{"formula": "Co2WSi3", "sg": "P-4m2, #115", "xc": "GGA-PBEsol", "K_0 [GPa]": 216}
{"formula": "PtPd15", "sg": "P-6m2, #187", "xc": "SevenNet-l3i5 (machine-learned potential)", "K_0 [GPa]": 169}
{"formula": "MnPdO4", "sg": "P2_1/c, #14", "xc": "SevenNet-l3i5 (machine-learned potential)", "K_0 [GPa]": 103}
{"formula": "Li2ZnSiO4", "sg": "C2/m, #12", "xc": "MACE-MPA-0 (machine-learned potential)", "K_0 [GPa]": 85}
{"formula": "RaO", "sg": "Fm-3m, #225", "xc": "PET-MAD-S 1.6 (machine-learned potential)", "K_0 [GPa]": 57}
{"formula": "HfTi2S2Se4", "sg": "P3m1, #156", "case": "with the lattice vectors of HfZr2S2Se4", "xc": "rev-vdW-DF2", "K_0 [GPa]": 20}
{"formula": "ordered Ta2.5Nb0.5CAs", "sg": "Amm2, #38", "xc": "PET-OMat-S (machine-learned potential)", "K_0 [GPa]": 206}
{"formula": "LaAsO3", "sg": "R3m, #160", "xc": "PBEsol0+SOC", "K_0 [GPa]": 55}